r2SCAN+rVV10 run on Sb2Se2S [R3m] finished: atomic volume = 26 Å^3/atom
r2SCAN+rVV10 run on Cd4ZnTe5 [R3m] finished: formation energy = -0.5 eV/atom
phonons alone in r2SCAN, at 300 K run on MgHf3N4 [Pm-3m] finished: electronic mean free path ℓ at T = 300 K calculated with r²SCAN = 8.1 nm
r²SCAN run on Nb3VN4 [P-6m2] finished: magnetization M = 0.0 Bohr magnetons per atom
HSE06, on the structure from r2SCAN, of the electrons alone, at long wavelengths run on La2Ti5O13 [C2] finished: birefringence at the HSE06 level = 0.189, HSE06 refractive index = 2.254
Boltzmann equation in r2SCAN run on alpha-nitrate of potash, temperature: 300 finished: average phonon linewidth-to-frequency ratio at 300 K from the Boltzmann transport equation with r2SCAN = 39.24 %
r²SCAN run on Tm2Re3Os [P6_3/mmc] (remark: 4f moments left out) finished: magnetization M = 0.0 Bohr magnetons per atom
r2SCAN+rVV10 run on Cd3Be11Te14 [P-4m2] finished: calculated Eg = 1.8 eV
r²SCAN run on NiCu3 [Pm-3m], (111) facet, treated as non-magnetic finished: WF = 4.9 eV
r2SCAN+rVV10 run on Pt2CrSe2 [P2/c] finished: density = 10.00 g/cc, decomposition energy (negative if stable) = 355 meV per atom, E_coh per atom = 4.42 eV/atom, DOS at the Fermi level = 0.43 per eV per atom
Meep, on r2SCAN+U with the gap of HSE06 run on TiVSiO6 [P4_2nm] finished: WGP ER (λ = 193 nm) = 32.5 dB, wire-grid transmittance T at λ = 193 nm = 29 %
r²SCAN run on Ba5Tl3 [P6_3/mcm] finished: formation energy = -0.4 eV/atom
perturbation theory (r2SCAN) run on Zn2AuGaTe4 [I-42m], temperature: 600, bands: hse06, carriers: holes, doping: 19 finished: optical dielectric constant (AMSET input) = 10.5
r²SCAN run on MgSn3Sb4 [Pm-3m] finished: calculated Eg = 0.0 eV
r2SCAN+rVV10 run on BaGe2Te5 [Fd-3m] finished: atomic volume = 37 Å^3/atom
r2SCAN+U run on Fe4As2O9 [Pbam] finished: calculated Eg^dir = 2.30 eV